Q: What does binary-encounter-Bethe (BEB) theory on G0W0 levels//ωB97X-D3(BJ) give for gaseous MoHF4 (name: tetrafluorohydridomolybdenum) (remark: not checked against measurements)?
A: The σ_ion (total, electron impact, 12 eV) is 0.0543 Å², the σ_ion (total, electron impact, 15 eV) is 0.224 Å², the σ_ion (total, electron impact, 20 eV) is 1.66 Å², the σ_ion (total, electron impact, 30 eV) is 4.53 Å², the σ_ion (total, electron impact, 50 eV) is 7.48 Å² and the σ_ion (total, electron impact, 70 eV) is 8.77 Å².

Q: What does binary-encounter-Bethe (BEB) theory on Hartree-Fock orbitals with an ωB97M-V threshold give for gaseous CrCl3 (name: chromium trichloride) (remark: not checked against measurements; its ionization threshold is unsure)?
A: The σ_ion (total, electron impact, 12 eV) is 0.140 Å² and the σ_ion (total, electron impact, 15 eV) is 1.17 Å².

Task: estimate the binary-encounter-Bethe (BEB) theory on G0W0 levels//ωB97X-D3(BJ) result for gaseous TaF4(SMe) (name: tetrafluoro(methanethiolato)tantalum) (remark: not checked against measurements).
Answer: σ_ion (total, electron impact, 12 eV) 0.296 Å², σ_ion (total, electron impact, 15 eV) 1.12 Å², σ_ion (total, electron impact, 20 eV) 3.84 Å², σ_ion (total, electron impact, 30 eV) 8.53 Å², σ_ion (total, electron impact, 50 eV) 12.9 Å² and σ_ion (total, electron impact, 70 eV) 14.4 Å²

Task: estimate the binary-encounter-Bethe (BEB) theory on G0W0 levels//ωB97X-D3(BJ) result for gaseous GeBr2I2 (name: dibromodiiodogermane) (remark: not checked against measurements).
Answer: σ_ion (total, electron impact, 12 eV) 1.74 Å², σ_ion (total, electron impact, 15 eV) 5.96 Å², σ_ion (total, electron impact, 20 eV) 11.8 Å², σ_ion (total, electron impact, 30 eV) 18.6 Å², σ_ion (total, electron impact, 50 eV) 22.4 Å² and σ_ion (total, electron impact, 70 eV) 22.2 Å²

Q: What does binary-encounter-Bethe (BEB) theory on Hartree-Fock orbitals with an ωB97M-V threshold give for gaseous CS (name: carbon monosulfide) (remark: not checked against measurements)?
A: The σ_ion (total, electron impact, 12 eV) is 0.0429 Å², the σ_ion (total, electron impact, 15 eV) is 0.768 Å² and the σ_ion (total, electron impact, 20 eV) is 2.02 Å².

Q: What does binary-encounter-Bethe (BEB) theory on G0W0 levels//ωB97X-D3(BJ) give for gaseous GeOCl (name: chlorooxogermanium) (remark: not checked against measurements)?
A: The σ_ion (total, electron impact, 12 eV) is 0.128 Å², the σ_ion (total, electron impact, 15 eV) is 1.14 Å², the σ_ion (total, electron impact, 20 eV) is 3.07 Å², the σ_ion (total, electron impact, 30 eV) is 5.66 Å², the σ_ion (total, electron impact, 50 eV) is 7.75 Å² and the σ_ion (total, electron impact, 70 eV) is 8.16 Å².

Q: What does binary-encounter-Bethe (BEB) theory on G0W0 levels//ωB97X-D3(BJ) give for gaseous YCl2Br (name: bromodichloroyttrium) (remark: not checked against measurements)?
A: The σ_ion (total, electron impact, 12 eV) is 0.323 Å², the σ_ion (total, electron impact, 15 eV) is 3.07 Å², the σ_ion (total, electron impact, 20 eV) is 7.06 Å², the σ_ion (total, electron impact, 30 eV) is 11.7 Å², the σ_ion (total, electron impact, 50 eV) is 15.1 Å² and the σ_ion (total, electron impact, 70 eV) is 15.4 Å².

Q: What does binary-encounter-Bethe (BEB) theory on G0W0 levels//ωB97X-D3(BJ) give for gaseous GeFCl2 (name: dichlorofluorogermyl radical) (remark: not checked against measurements)?
A: The σ_ion (total, electron impact, 12 eV) is 0.114 Å², the σ_ion (total, electron impact, 15 eV) is 1.12 Å², the σ_ion (total, electron impact, 20 eV) is 3.54 Å², the σ_ion (total, electron impact, 30 eV) is 7.00 Å², the σ_ion (total, electron impact, 50 eV) is 9.89 Å² and the σ_ion (total, electron impact, 70 eV) is 10.5 Å².

Q: What does binary-encounter-Bethe (BEB) theory on G0W0 levels//ωB97X-D3(BJ) give for gaseous Si(iBu)Cl3 (name: trichloro(isobutyl)silane) (remark: not checked against measurements)?
A: The σ_ion (total, electron impact, 12 eV) is 0.123 Å², the σ_ion (total, electron impact, 15 eV) is 2.62 Å², the σ_ion (total, electron impact, 20 eV) is 8.46 Å², the σ_ion (total, electron impact, 30 eV) is 16.7 Å², the σ_ion (total, electron impact, 50 eV) is 23.1 Å² and the σ_ion (total, electron impact, 70 eV) is 24.3 Å².

Q: What does binary-encounter-Bethe (BEB) theory on G0W0 levels//ωB97X-D3(BJ) give for gaseous Ge(OEt)4 (name: tetraethoxygermane) (remark: not checked against measurements)?
A: The σ_ion (total, electron impact, 12 eV) is 0.639 Å², the σ_ion (total, electron impact, 15 eV) is 3.39 Å², the σ_ion (total, electron impact, 20 eV) is 10.5 Å², the σ_ion (total, electron impact, 30 eV) is 21.4 Å², the σ_ion (total, electron impact, 50 eV) is 31.0 Å² and the σ_ion (total, electron impact, 70 eV) is 33.4 Å².

Q: What does binary-encounter-Bethe (BEB) theory on G0W0 levels//ωB97X-D3(BJ) give for gaseous WF5(OSiMe3) (name: pentafluoro(trimethylsiloxo)tungsten) (remark: not checked against measurements)?
A: The σ_ion (total, electron impact, 12 eV) is 0.0558 Å², the σ_ion (total, electron impact, 15 eV) is 0.849 Å², the σ_ion (total, electron impact, 20 eV) is 5.14 Å², the σ_ion (total, electron impact, 30 eV) is 12.6 Å², the σ_ion (total, electron impact, 50 eV) is 19.7 Å² and the σ_ion (total, electron impact, 70 eV) is 22.2 Å².

Q: What does binary-encounter-Bethe (BEB) theory on G0W0 levels//ωB97X-D3(BJ) give for gaseous TeOBr2 (name: dibromooxotellurium) (remark: not checked against measurements)?
A: The σ_ion (total, electron impact, 12 eV) is 0.573 Å², the σ_ion (total, electron impact, 15 eV) is 2.75 Å², the σ_ion (total, electron impact, 20 eV) is 6.26 Å², the σ_ion (total, electron impact, 30 eV) is 10.7 Å², the σ_ion (total, electron impact, 50 eV) is 13.9 Å² and the σ_ion (total, electron impact, 70 eV) is 14.3 Å².